Computed values

[r2SCAN+D3(BJ)] Y2RhSn [P21/m], (100) surface, 17.4 Å film: work function = 3.8 eV
[DFT-r2SCAN] Rb2NaTlF6 [Fm-3m], Pb_Tl center, site fraction 1/4: substitution energy = -0.3 eV
[optB88-vdW] W2Mo4RuIr [Pmmm]: calculated band gap = 0.0 eV
[DFT-r2SCAN] PdCuZnAl [F-43m], (110) face, slab thickness = 8.4 Å (remark: doubtful: the k-mesh, or the interpolation on it, may be too coarse): work function = 4.8 eV
[DFT-PBEsol] PtFeO2, slab cut parallel to the (11-20) plane, ≈8-Å-thick layer with the outermost Fe substituted by Cr, indices in the ordered crystal's lattice basis: net magnetic moment = 0.4 μB/atom
[DFT-r2SCAN] Rh6BSn4 [P63/mmc], neutral Sn vacancy (site 1 of 3), 44-atom cell: density of states within about 0.4 eV of the Fermi level = 0.413 states/eV per atom
[DFT-r2SCAN] beta-beryllia, Si_Be center, site fraction 1/16: substitution energy = 6.6 eV
[DFT-PBEsol] AuSn3Sb [P21/c], (001) face, slab thickness = 17.8 Å: calculated band gap = 0.0 eV
[MACE-MPA-0 (machine-learned potential)] Ga6N5As [Cm], V_N⁰ center (site 4 of 5), 24-atom supercell, referenced to the pure elements: formation energy = 2.4 eV
[DFT (LDA)] LiCuZnHfS4 [P222]: volume = 19 Å³/atom
[DFT-r2SCAN] ZrCoCu2 [Fmmm]: elastic Debye temperature = 338.0 K
[DFT (LDA)] Cu2SnCl6 [R-3], sheet, 1 layer (remark: doubtful: it includes the strain energy of another functional's geometry): formation energy = -0.8 eV/atom